Simulation summary

B20 nickel monosilicide in P213, cubic, iron substituting for nickel, on 1 of 16 sublattice sites by r²SCAN (remark: doubtful: the average over energy may be far from the value at the Fermi level itself, and can even change the other way) -> density of states within about 0.4 eV of the Fermi energy 0.307 states/eV per atom